DFT results

With r²SCAN+U shifted to the HSE06 gap, we obtain for K₂UBr₄F₂ (C2/m) a refractive index at long wavelengths of 1.70, an electronic permittivity of 2.89, a refractive index at 589 nm of 1.73, a birefringence at long wavelengths of 0.111, a birefringence at 589 nm of 0.125 and a Abbe number of 35.
With r²SCAN shifted to the HSE06 gap, we obtain for LiCoTiSe₃ (P2₁/m) a refractive index at long wavelengths of 3.48, an electronic permittivity of 12.1, a refractive index at 589 nm of 3.37, a birefringence at long wavelengths of 1.137, a birefringence at 589 nm of 0.812 and an onset of direct absorption at 1 per μm of 0.85 eV.
Calculations on C₆H₈N₁₀O₁₀ (P1̄) with r²SCAN+rVV10 shifted to the HSE06 gap yield a refractive index at long wavelengths of 1.85, an electronic permittivity of 3.43, a refractive index at 589 nm of 1.95, a birefringence at long wavelengths of 0.437, a birefringence at 589 nm of 0.531 and a Abbe number of 11.
Calculations on KTe2F9 (P-1) with r²SCAN+rVV10 shifted to the HSE06 gap yield a refractive index at long wavelengths of 1.60, an electronic permittivity of 2.55, a refractive index at 589 nm of 1.62, a birefringence at long wavelengths of 0.056, a birefringence at 589 nm of 0.062 and a Abbe number of 44.
Calculations on BiN₂F₅ (Immm) with r²SCAN+rVV10 shifted to the HSE06 gap yield a refractive index at long wavelengths of 1.52, an electronic permittivity of 2.30, a refractive index at 589 nm of 1.54, a birefringence at long wavelengths of 0.147, a birefringence at 589 nm of 0.155 and a Abbe number of 35.
With r²SCAN+rVV10 shifted to the HSE06 gap, we obtain for K₂CrS₃ (C2/c) a refractive index at long wavelengths of 2.47, an electronic permittivity of 6.09, a refractive index at 589 nm of 2.70, a birefringence at long wavelengths of 0.429, a birefringence at 589 nm of 0.718 and an onset of direct absorption at 1 per μm of 1.23 eV.
With r²SCAN+rVV10 shifted to the HSE06 gap, we obtain for GdTbCl₆ (C2) a refractive index at long wavelengths of 1.70, an electronic permittivity of 2.90, a refractive index at 589 nm of 1.72, a birefringence at long wavelengths of 0.031, a birefringence at 589 nm of 0.034 and a Abbe number of 45.
With r²SCAN+rVV10 shifted to the HSE06 gap, we obtain for C₁₀H₁₅NO₂S (P2₁) a refractive index at long wavelengths of 1.73, an electronic permittivity of 3.00, a refractive index at 589 nm of 1.77, a birefringence at long wavelengths of 0.163, a birefringence at 589 nm of 0.184 and a Abbe number of 28.
Calculations on C₈H₁₆N₂O₁₂Se₂V₂ (P1̄) with r²SCAN+rVV10 shifted to the HSE06 gap yield a refractive index at long wavelengths of 1.71, an electronic permittivity of 2.94, a refractive index at 589 nm of 1.74, a birefringence at long wavelengths of 0.145, a birefringence at 589 nm of 0.162 and a Abbe number of 35.
With r²SCAN shifted to the HSE06 gap, we obtain for Na₄Tb₃PuS₈ (R3̄m) a refractive index at long wavelengths of 2.14, an electronic permittivity of 4.56, a refractive index at 589 nm of 2.22, a birefringence at long wavelengths of 0.140, a birefringence at 589 nm of 0.176 and an onset of direct absorption at 1 per μm of 2.95 eV.
Calculations on Cd2(PO4)(OH) (P-1) with r²SCAN shifted to the HSE06 gap yield a refractive index at long wavelengths of 1.68, an electronic permittivity of 2.83, a refractive index at 589 nm of 1.70, a birefringence at long wavelengths of 0.036, a birefringence at 589 nm of 0.039 and a Abbe number of 49.
Calculations on C₁₄H₇ClN₄O₅ (P1̄) with r²SCAN+rVV10 shifted to the HSE06 gap yield a refractive index at long wavelengths of 1.92, an electronic permittivity of 3.68, a refractive index at 589 nm of 2.01, a birefringence at long wavelengths of 0.625, a birefringence at 589 nm of 0.742 and a Abbe number of 11.
With r²SCAN shifted to the HSE06 gap, we obtain for Ba₇TiN₆ (Pbcn) a refractive index at long wavelengths of 2.62, an electronic permittivity of 6.88, a refractive index at 589 nm of 2.99, a birefringence at long wavelengths of 0.040, a birefringence at 589 nm of 0.117 and an onset of direct absorption at 1 per μm of 2.28 eV.
Calculations on C8H16O4 (I4) with r²SCAN+rVV10 shifted to the HSE06 gap yield a refractive index at long wavelengths of 1.56, an electronic permittivity of 2.43, a refractive index at 589 nm of 1.57, a birefringence at long wavelengths of 0.020, a birefringence at 589 nm of 0.020 and a Abbe number of 81.
With r²SCAN+U shifted to the HSE06 gap, we obtain for CaUNbO6 (P-31c) a refractive index at long wavelengths of 2.05, an electronic permittivity of 4.22, a refractive index at 589 nm of 2.11, a birefringence at long wavelengths of 0.231, a birefringence at 589 nm of 0.256 and a Abbe number of 28.
Calculations on Nb₃IBr₇ (P3m1) with r²SCAN+rVV10 shifted to the HSE06 gap yield a refractive index at long wavelengths of 2.70, an electronic permittivity of 7.30, a refractive index at 589 nm of 2.48, a birefringence at long wavelengths of 0.371, a birefringence at 589 nm of 0.167 and an onset of direct absorption at 1 per μm of 1.22 eV.